DFT results

r2SCAN+SOC predicts that a (110) slab of CsCl-type uranium arsenide (d$_{slab}$ = 9.8 Å) has an E$_{vac}$ − E$_F$ of 3.72 eV.

vdW-DF predicts that a (110) slab of Rh$_5$CoAl$_4$ (space group P4/mmm) (d$_{slab}$ = 6.3 Å) (remark: doubtful: it includes the strain energy of another functional's geometry) has a surface energy γ of 1.78 J/m^2.